Calculations on Mg<sub>2</sub>La<sub>4</sub>TlGaN<sub>2</sub> (I4/mmm, no. 139) with HISS (remark: doubtful: the cell and its end members may not have kept one structure) yield an energy of mixing from MgLa2TlN and MgLa2GaN in the P4/mmm structure of 4.030 meV/atom.

Calculations on La<sub>2</sub>O<sub>2</sub>Se (lanthanum oxyselenide) (I4/mmm, no. 139) (ε<sub>biax</sub> = -1% in the (001) plane) with DD-RSH-CAM yield a calculated smallest direct gap of 3.966 eV.

Calculations on Mg2HgZn2Te5 (R3m) (+2.25% shear strain between [0001] and [11-20]) with DFT (LDA) yield an energy relative to the unstrained cell of 0.551 meV/atom and a shear stress of 0.251 GPa.

Calculations on MnGa (Cmcm, no. 63) with HISS yield a density of states within about 0.2 eV of the Fermi level of 0.386 states/eV per atom, a spin polarisation near the Fermi level of -41.00 % and a largest spin moment on one atom of 4.330 μB.

With PET-MAD-S 1.6 (machine-learned potential), we obtain for Cd<sub>2</sub>HgSe<sub>2</sub>Te (P3m1, no. 156) an elastic constant C44 of 12.46 GPa, a Poisson's ratio (Hill average) of 0.352, a longitudinal speed of sound in a polycrystal of 3.145 km/s, a transverse speed of sound in a polycrystal of 1.503 km/s and an elastic Debye temperature of 160.1 K.

Calculations on B19 VPt (Pmma) with mBEEF yield a density of states within about 0.2 eV of the Fermi level of 0.937 states/eV per atom and a mean Fermi velocity of 3.368 10⁵ m/s.

With rVV10, we obtain for Cu<sub>2</sub>VS<sub>4</sub> (P-42m, no. 111) a density of states within about 0.2 eV of the Fermi level of 0.811 states/eV per atom, a shear modulus (Hill average) of 11.42 GPa, a Young's modulus (Hill average) of 30.31 GPa, an elastic constant C11 of 94.37 GPa, an elastic constant C12 of 14.62 GPa and an elastic constant C13 of 13.75 GPa.

Calculations on Ba<sub>2</sub>ReH<sub>7</sub> (Cm, no. 8) (ε<sub>biax</sub> = -0.8% in the (001) plane) with HISS+SOC yield a calculated smallest direct gap of 2.954 eV.

Calculations on W3TiSi8 (P4/mmm) with DFT (r2SCAN) yield a resistivity from phonons at 300 K (in the basal plane) of 14.57 μΩ cm, a resistivity from phonons at 300 K (along c) of 122.1 μΩ cm, an electron-phonon coupling constant λ of 0.250 and an electrons' mean free path at 300 K of 16.65 nm.

With PET-MAD-S 1.6 (machine-learned potential), we obtain for ZnHfN<sub>2</sub> (I-42d, no. 122) a lowest optical phonon at the zone centre (negative if imaginary) of 136.8 cm⁻¹.

Calculations on Mg<sub>4</sub>Zn<sub>2</sub>Te<sub>3</sub>S<sub>3</sub> (P1, no. 1) with DFT (r2SCAN) yield a mean electron effective mass of 0.22 m_e.

With r2SCAN+D3(BJ), we obtain for ordered BeBr<sub>1.5</sub>I<sub>0.5</sub> (Cm, no. 8) a calculated smallest direct gap of 5.514 eV.

Calculations on Cu<sub>2</sub>CdSiSTe<sub>3</sub> (Cm, no. 8) with PET-OMat-S (machine-learned potential) yield a volume of 26.1 Å³/atom.

Calculations on Ag<sub>4</sub>Al<sub>3</sub> (Immm, no. 71) with EAM (force field) (remark: doubtful: it relaxed to a cell whose proportions differ from the given one's by over 8%) yield a volume of 16.7 Å³/atom.

With optB88-vdW, we obtain for RaCaSe<sub>2</sub> (R-3m, no. 166) a hole mass (harmonic mean over directions) of 0.420 m_e.

With PET-MAD-S 1.6 (machine-learned potential), we obtain for InAl3As2Sb2 (R3m) a formation energy of -0.37 eV/atom.

Calculations on Ga3AlP2As2 (R3m) (+2% biaxial strain in the (11-20) plane) with PET-MAD-S 1.6 (machine-learned potential) yield an energy relative to the unstrained cell of 8.299 meV/atom and a mean in-plane stress, positive in tension of 2.993 GPa.

Calculations on Y<sub>6</sub>CoO<sub>12</sub> (R-3, no. 148) (cell parameters taken from Sc<sub>6</sub>CoO<sub>12</sub>) with DFT (r2SCAN) yield a net magnetic moment of 0.16 μB/atom.

With SevenNet-l3i5 (machine-learned potential), we obtain for Mn<sub>6</sub>N (P-31m, no. 162) a lowest optical phonon at the zone centre (negative if imaginary) of 76.11 cm⁻¹.

Calculations on SnPbGe<sub>2</sub> (Pmc2<sub>1</sub>, no. 26) (ε<sub>biax</sub> = +1.6% in the (001) plane) with AM05+SOC yield a density of states within about 0.2 eV of the Fermi level of 0.097 states/eV per atom.

Calculations on BaCdBO<sub>3</sub>F (P-6, no. 174) with AFQMC yield a cohesive energy of 5.288 eV/atom.

Calculations on In2B5N6P (R3m) with PET-MAD-S 1.6 (machine-learned potential) (remark: without LO-TO splitting) yield a highest zone-center phonon frequency of 1244 cm-1.

With hybrid DFT (HSE06), we obtain for B2 PdIn (ε = +1.6% along [110], all other strain components zero) a density of states within about 0.2 eV of the Fermi level of 0.268 states/eV per atom, a mean Fermi velocity of 12.86 10⁵ m/s, an energy relative to the unstrained cell of 2.886 meV/atom and a uniaxial stress, positive in tension of 3.130 GPa.

Calculations on ordered In<sub>0.4</sub>Ga<sub>0.4</sub>Al<sub>0.2</sub>N (R3m, no. 160) with hybrid DFT (HSE06) yield a calculated smallest direct gap of 1.596 eV.